[PBE] As4Ga3In3P2 (space group P2), N_P, substituted fraction x = 1/4: length of lattice vector a = 5.800 angstrom, unit-cell parameter b = 5.856 angstrom, lattice constant c = 9.131 angstrom, average distance from the impurity site to the 4 nearest atoms = 2.185 angstrom, change in average atomic volume = -4.148 %
[rVV10] GeSb2Se2Te2 (space group R3m): length of lattice vector a = 4.221 angstrom, lattice constant c = 40.68 angstrom, density = 5.788 g cm⁻³, average nearest-neighbour interatomic distance = 2.939 angstrom, average interlayer distance d = 13.56 angstrom
[r2SCAN] Hg2SSe (space group P3m1): length of lattice vector a = 4.284 angstrom, lattice constant c = 7.029 angstrom
[PBE+D3(BJ)] Hf4SSe6Te (space group Pm): length of lattice vector a = 6.425 angstrom, unit-cell parameter b = 3.715 angstrom, lattice constant c = 12.32 angstrom
[PBE] PbCl2, sheet: length of lattice vector a = 4.375 angstrom, average nearest-neighbour interatomic distance = 2.937 angstrom, vertical height h between the lowest and highest atoms = 2.998 angstrom, average distance d_avg from Cl to the 3 nearest atoms = 2.937 angstrom
[LDA] zirconium tantalum niobium nitride ZrTaNb2N4 (space group P3m1), at a (0001) biaxial strain of -2.4%: length of lattice vector a = 2.909 angstrom
[PBE] Mg-Pd compound MgPd, (110) film, ≈9-Å-thick layer: length of lattice vector a = 3.184 angstrom, unit-cell parameter b = 4.503 angstrom, average nearest-neighbour interatomic distance = 2.718 angstrom, vertical height h between the lowest and highest atoms = 6.958 angstrom
[r2SCAN] AlBN2 (space group P-4m2), In substituting for Al, 1 in 8: length of lattice vector a = 2.823 angstrom, lattice constant c = 4.172 angstrom, average distance from the impurity site to the 4 nearest atoms = 2.033 angstrom, change in average atomic volume = 3.042 %
[LDA] ZrO2 (space group P42/nmc), Bi substituting for Zr, 1 in 8: length of lattice vector a = 3.587 angstrom, lattice constant c = 5.171 angstrom, average distance from the impurity site to the 8 nearest atoms = 2.300 angstrom, change in average atomic volume = 3.091 %
[rev-vdW-DF2] ordered Sb2Se1.5Te1.5 (space group C2/m): length of lattice vector a = 19.81 angstrom, unit-cell parameter b = 4.189 angstrom, lattice constant c = 7.258 angstrom, density = 6.143 g cm⁻³, average nearest-neighbour interatomic distance = 2.914 angstrom, β (conventional cell) = 96.62 °
[PBE] In2Sb3 (space group P-3m1): length of lattice vector a = 4.521 angstrom, lattice constant c = 8.706 angstrom, density = 6.410 g cm⁻³, average nearest-neighbour interatomic distance = 3.094 angstrom, minimum distance between any two atoms = 3.079 angstrom
[rVV10] ZrS3 (space group P21/m), Br substituting for S (site 3 of 3), under +2% of biaxial strain in the (001) plane, 1 in 24: length of lattice vector a = 5.290 angstrom, unit-cell parameter b = 3.746 angstrom, lattice constant c = 8.979 angstrom, average nearest-neighbor distance at the doped site = 2.719 angstrom, change in average atomic volume = 0.482 %
[r2SCAN] C2SiTi (space group P3m1): length of lattice vector a = 3.194 angstrom, lattice constant c = 15.91 angstrom
[r2SCAN] ordered Ge0.75Si0.25O2 (space group P2/m): length of lattice vector a = 4.353 angstrom, unit-cell parameter b = 2.827 angstrom, lattice constant c = 8.728 angstrom, β (conventional cell) = 90.36 °
[PBEsol] ordered LiTa0.5Nb0.5O3 (space group R3): length of lattice vector a = 5.134 angstrom, lattice constant c = 13.79 angstrom, density = 6.073 g cm⁻³, average nearest-neighbour interatomic distance = 1.931 angstrom, average distance d_avg from Li to the 6 nearest atoms = 2.150 angstrom
[PBE] gallium aluminum antimonide Ga2AlSb3 (space group P3m1), Mg_Al (site 1 of 2), substituted fraction x = 1/6: length of lattice vector a = 4.386 angstrom, lattice constant c = 21.78 angstrom, average distance from the impurity site to the 4 nearest atoms = 2.787 angstrom, change in average atomic volume = 0.663 %